Formula & Space group & Case & Theory & Result & expt. \\
\hline
LaLuO₂S & P3m1 & biaxial ε∥ = +1.5%, (0001) plane & PBE & lattice parameter a 4.024 Å; ρ 5.663 g/cc; average nearest-neighbor distance ⟨dNN⟩ 2.249 Å; maximum first-shell bond length around oxygen 2.383 Å; (0001) out-of-plane strain -1.914 % & - \\
stannite Cu2CdGeSe4 & I-42m & -1.2% biaxial strain in the (001) plane & r2SCAN & lattice parameter a 5.707 Å; unit cell dimension c 11.26 Å; ρ 5.685 g/cc; average nearest-neighbor distance ⟨dNN⟩ 2.434 Å; smallest first-neighbour distance of germanium 2.403 Å; maximum first-shell bond length around germanium 2.403 Å & unstrained Cu2CdGeSe4 (α, stannite type, I-42m): a = 5.748, c = 11.053 Å, density = 5.45 g/cm³ \\
PtAgCuAl & Pmmm & ε_[010] = -0.8%, uniaxial & r2SCAN & lattice parameter a 3.585 Å; unit-cell parameter b 3.867 Å; unit cell dimension c 4.155 Å; ρ 11.34 g/cc; average nearest-neighbor distance ⟨dNN⟩ 2.637 Å; smallest first-neighbour distance of platinum 2.637 Å & - \\
FeNi & R3̄m & - & PBEsol & lattice parameter a 2.472 Å; unit cell dimension c 12.21 Å; ρ 8.832 g/cc; average nearest-neighbor distance ⟨dNN⟩ 2.472 Å; smallest separation between any nickel atom and another atom 2.472 Å & FeNi (tetrataenite, P4/mmm): density = 8.275 g/cm³ (calculated from cell) \\
Pb₃CdSn₂Te₆ & Amm2 & biaxial ε∥ = -1%, (100) plane & PBE & lattice parameter a 6.462 Å; unit-cell parameter b 6.392 Å; unit cell dimension c 19.07 Å; ρ 7.323 g/cc; average nearest-neighbor distance ⟨dNN⟩ 3.119 Å; smallest first-neighbour distance of tellurium 3.018 Å & - \\
MnVC2 & P-6m2 & - & PBEsol & lattice parameter a 2.685 Å; unit cell dimension c 5.283 Å; ρ 6.541 g/cc; average nearest-neighbor distance ⟨dNN⟩ 2.009 Å; smallest first-neighbour distance of manganese 1.980 Å; maximum first-shell bond length around manganese 1.980 Å & - \\
Cr₂VAs₂I₂ & C2/m & ε_[001] = +0.8%, uniaxial & PBEsol & lattice parameter a 13.46 Å; unit-cell parameter b 3.794 Å; unit cell dimension c 6.833 Å; ρ 5.891 g/cc; average nearest-neighbor distance ⟨dNN⟩ 2.546 Å; smallest first-neighbour distance of arsenic 2.442 Å & - \\
Hg2PCl & R3m & - & PBEsol & lattice parameter a 4.276 Å; unit cell dimension c 21.11 Å; ρ 6.971 g/cc; average nearest-neighbor distance ⟨dNN⟩ 2.532 Å & - \\
Zr4Al2CN & P-3m1 & +1.2% biaxial strain in the (0001) plane & PBEsol & lattice parameter a 3.304 Å; unit cell dimension c 14.22 Å; ρ 5.495 g/cc; average nearest-neighbor distance ⟨dNN⟩ 2.452 Å; smallest first-neighbour distance of zirconium 2.264 Å; maximum first-shell bond length around zirconium 2.282 Å & - \\
MnGe₄Se₂Te₃ & I4mm & - & PBE & lattice parameter a 4.130 Å; unit cell dimension c 29.43 Å; ρ 5.863 g/cc; average nearest-neighbor distance ⟨dNN⟩ 2.791 Å; smallest first-neighbour distance of germanium 2.630 Å; maximum first-shell bond length around germanium 3.289 Å & - \\
thulium nitride (TmN) & Fm3̄m & - & PBE & lattice parameter a 4.826 Å; ρ 10.81 g/cc; average nearest-neighbor distance ⟨dNN⟩ 2.413 Å; smallest first-neighbour distance of nitrogen 2.413 Å; maximum first-shell bond length around nitrogen 2.413 Å & a = 4.802 Å (NaCl type), density = 10.84 g/cm³ (NaCl type) \\
MgNiTe₄ & P2₁/c & - & PBEsol & lattice parameter a 6.670 Å; unit-cell parameter b 6.656 Å; unit cell dimension c 6.690 Å; ρ 6.635 g/cc; average nearest-neighbor distance ⟨dNN⟩ 2.630 Å; β (conventional cell) 90.67 ° & - \\
EuNiIn4 & P21/m & - & PBE+U & lattice parameter a 4.560 Å; unit-cell parameter b 7.246 Å; unit cell dimension c 8.901 Å; β (conventional cell) 104.6 ° & - \\
Na₂AgSn & P6₃/mmc & ε_[0001] = +2.25%, uniaxial & PBE & lattice parameter a 4.849 Å; unit cell dimension c 10.65 Å; ρ 4.172 g/cc; average nearest-neighbor distance ⟨dNN⟩ 3.050 Å; smallest first-neighbour distance of tin 2.800 Å; maximum first-shell bond length around tin 2.800 Å & - \\
ordered AlAs₀.₅Sb₀.₅ & P3m1 & - & PBEsol & lattice parameter a 4.172 Å; unit cell dimension c 6.880 Å; ρ 4.013 g/cc; average nearest-neighbor distance ⟨dNN⟩ 2.519 Å & - \\
V2Ir3Cu3 & P-4m2 & - & PBEsol & lattice parameter a 3.687 Å; unit cell dimension c 7.543 Å; ρ 14.07 g/cc; average nearest-neighbor distance ⟨dNN⟩ 2.591 Å; smallest first-neighbour distance of vanadium 2.574 Å; maximum first-shell bond length around vanadium 2.703 Å & - \\